DFT results

When (cyclopentadienyl)tris(dimethylamido)hafnium adsorbed on a full inhibitor layer of butanoic acid (bound by nPrCOOH + OH* → C4H7O2* + H2O; 3.4 per nm²), less one molecule per cell, on a-SiO₂ (4.1 OH/nm²) (in-plane cell area 1.45 nm²) is calculated with ωB97M-V//r2SCAN+rVV10 (remark: not checked against measurements; one patch of a glass that a learned potential made; the slab has a lower form), the molecular adsorption energy (negative if bound) is -1.31 eV.
When H2 adsorbed on bare Rh(111) slab (in-plane cell area 0.99 nm²) is calculated with optB88-vdW//r2SCAN+rVV10 (remark: not checked against measurements; its electronic state is in doubt; r2SCAN+rVV10's magnetism here may be an artefact; the adsorbed molecule has a nearly broken bond), the molecular adsorption energy (negative if bound) is -0.37 eV.